* BaSrO2 (P4/nmm): DFT-r2SCAN volume 19.4 Å³/atom
* MnNiGa2 (I4/mmm): DFT-r2SCAN largest atomic moment 3.41 μB, magnetisation 0.00 T, size of the spin polarisation at Fermi level 0.0 %, lead of parallel spins over the best other order -165 meV per magnetic atom